Calculated properties

Compound	Symmetry	Functional	Cell volume per atom [Å3/atom]
LaClF2	Cmcm, orthorhombic	r²SCAN	18.6
Ba3Ag2Al9	Immm, orthorhombic	r²SCAN	23.6
GaTe	C2/m, monoclinic	r²SCAN+rVV10	32.7
LiPu4Tl5	P4/mmm, tetragonal	r²SCAN	25.9